ligand substitution [Cu(H2PO4)(H2O)5]⁺ + H2PO4⁻ → [Cu(H2PO4)2(H2O)4] + H2O in aqueous solution, ligand, in any protonation state: phosphate by ωB97M-V/SMD//B3LYP-D4 with no outer waters (remark: this method missed its lab check; the method's mean absolute error on like measurements is 8.1 log units) → log10 of the binding constant at 25 °C 7.8, standard Gibbs energy of reaction at 25 °C -44.8 kJ/mol
the aqueous equilibrium [AlF5(H2O)]²⁻ + F⁻ ⇌ [AlF6]³⁻ + H2O by LC-ωPBE-D3(BJ)/SMD//B3LYP-D4 with no outer waters (remark: the same calculation in ωB97M-V/SMD missed its lab check; the method's mean absolute error on like measurements is 8.8 log units) → log10 of the binding constant at 25 °C 4.9
reaction of [Co(H2O)6]³⁺ with NH3 in water to yield [Co(NH3)(H2O)5]³⁺ and H2O by ωB97M-V/SMD//B3LYP-D4 with 12 explicit outer waters plus a DLPNO-CCSD(T) correction found without them (remark: the same calculation in ωB97M-V/SMD missed its lab check; the method's mean absolute error on like measurements is 2.3 log units) → log10 of the binding constant at 25 °C 10.6
the aqueous equilibrium [In(H2O)6]³⁺ + C3H2O4²⁻ ⇌ [In(C3H2O4)(H2O)4]⁺ + 2 H2O, ligand, in any protonation state: malonate by DLPNO-CCSD(T)/CBS//B3LYP-D4 plus ωB97M-V/SMD solvation with no outer waters (remark: the same calculation in ωB97M-V/SMD missed its lab check; the method's mean absolute error on like measurements is 9.5 log units) → log10 of the binding constant at 25 °C 23.4
the aqueous equilibrium [Ag(NH3)2]⁺ + NH3 ⇌ [Ag(NH3)3]⁺ by ωB97M-V/SMD//B3LYP-D4 with 12 explicit outer waters plus a DLPNO-CCSD(T) correction found without them (remark: the same calculation in ωB97M-V/SMD missed its lab check; the method's mean absolute error on like measurements is 2.3 log units) → log10 of the binding constant at 25 °C 0.6
[Au(H2O)4]³⁺(aq) + C3H3N2⁻(aq) ⇌ [Au(C3H4N2)(OH)(H2O)2]²⁺(aq) + H2O, ligand, in any protonation state: imidazole by r2SCAN-D4/SMD//B3LYP-D4 with 12 explicit outer waters (remark: the same calculation in ωB97M-V/SMD missed its lab check; the method's mean absolute error on like measurements is 1.9 log units) → log10 of the binding constant at 25 °C 29.1
formation of [Cd(C2H8N2)(H2O)4]²⁺ from [Cd(H2O)7]²⁺ and C2H8N2 with release of 3 H2O in aqueous solution, ligand, in any protonation state: ethylenediamine by r2SCAN-D4/SMD//B3LYP-D4 with 12 explicit outer waters (remark: the same calculation in ωB97M-V/SMD missed its lab check; the method's mean absolute error on like measurements is 1.9 log units; a structure keeps a stray imaginary mode) → log10 of the binding constant at 25 °C 7.9
[Ru(H2O)6]³⁺(aq) + C2F3O2⁻(aq) ⇌ [Ru(C2F3O2)(H2O)5]²⁺(aq) + H2O, ligand, in any protonation state: trifluoroacetate by r2SCAN-D4/SMD//B3LYP-D4 with 12 explicit outer waters (remark: the same calculation in ωB97M-V/SMD missed its lab check; the method's mean absolute error on like measurements is 1.9 log units) → log10 of the binding constant at 25 °C 3.5
the aqueous equilibrium [Ca(H2O)8]²⁺ + C2H4O7P2⁴⁻ ⇌ [Ca(C2H4O7P2)(H2O)4]²⁻ + 4 H2O, ligand, in any protonation state: 1-hydroxyethane-1,1-diphosphonate by ωB97M-V/SMD//B3LYP-D4 with 12 explicit outer waters (remark: this method missed its lab check; the method's mean absolute error on like measurements is 1.8 log units) → log10 of the binding constant at 25 °C 8.0, standard Gibbs energy of reaction at 25 °C -45.4 kJ/mol
the aqueous equilibrium [Ru(H2O)6]³⁺ + C4H4O5²⁻ ⇌ [Ru(C4H4O5)(H2O)4]⁺ + 2 H2O, ligand, in any protonation state: L-malate by PBE0-D3(BJ)/SMD//B3LYP-D4 with no outer waters (remark: the same calculation in ωB97M-V/SMD missed its lab check; the method's mean absolute error on like measurements is 8.8 log units) → log10 of the binding constant at 25 °C 29.6
complex formation equilibrium NH3 + [Ni(H2O)6]²⁺ ⇌ [Ni(NH3)(H2O)5]²⁺ + H2O in aqueous medium by r2SCAN-D4/SMD//B3LYP-D4 with 12 explicit outer waters (remark: the same calculation in ωB97M-V/SMD missed its lab check; the method's mean absolute error on like measurements is 1.9 log units) → log10 of the binding constant at 25 °C 5.3
the aqueous equilibrium [Sn(H2O)5]²⁺ + C3H2O4²⁻ ⇌ [Sn(C3H2O4)(H2O)2] + 3 H2O, ligand, in any protonation state: malonate by LC-ωPBE-D3(BJ)/SMD//B3LYP-D4 with no outer waters (remark: the same calculation in ωB97M-V/SMD missed its lab check; the method's mean absolute error on like measurements is 8.8 log units) → log10 of the binding constant at 25 °C 21.5
the aqueous equilibrium [Cu(C2H7NO)(H2O)]⁺ + C2H7NO ⇌ [Cu(C2H7NO)2]⁺ + H2O, ligand, in any protonation state: ethanolamine by r2SCAN-D4/SMD//B3LYP-D4 with 12 explicit outer waters (remark: the same calculation in ωB97M-V/SMD missed its lab check; the method's mean absolute error on like measurements is 1.9 log units) → log10 of the binding constant at 25 °C 5.6
reaction of [Ga(H2O)6]³⁺ with NH2OH in water to yield [Ga(NH2OH)(H2O)5]³⁺ and H2O, ligand, in any protonation state: hydroxylamine by DLPNO-CCSD(T)/CBS//B3LYP-D4 plus ωB97M-V/SMD solvation with no outer waters (remark: the same calculation in ωB97M-V/SMD missed its lab check; the method's mean absolute error on like measurements is 9.5 log units) → log10 of the binding constant at 25 °C 5.9
ligand substitution [Mn(H2O)6]²⁺ + C3H3N2⁻ ⇄ [Mn(C3H4N2)(OH)(H2O)4]⁺ + H2O in aqueous medium, ligand, in any protonation state: pyrazole by PBE0-D3(BJ)/SMD//B3LYP-D4 with 12 explicit outer waters (remark: the same calculation in ωB97M-V/SMD missed its lab check; the method's mean absolute error on like measurements is 2.2 log units) → log10 of the binding constant at 25 °C 7.0
the aqueous equilibrium [Fe(NH3)2(H2O)4]³⁺ + NH3 ⇌ [Fe(NH3)3(H2O)3]³⁺ + H2O by PBE0-D3(BJ)/SMD//B3LYP-D4 with 12 explicit outer waters (remark: the same calculation in ωB97M-V/SMD missed its lab check; the method's mean absolute error on like measurements is 2.2 log units) → log10 of the binding constant at 25 °C 1.5